* CaPdO3 [P6322], neutral V_{O} center, 30 atoms per supercell, pure elements as reference: MACE-MPA-0 (machine-learned potential) defect formation energy 1.99 eV
* SnCo3Ge2 [P6/mmm]: HSE06 hybrid DFT electronic DOS in a window of about ±0.4 eV centered on the Fermi energy 0.200 states/eV per atom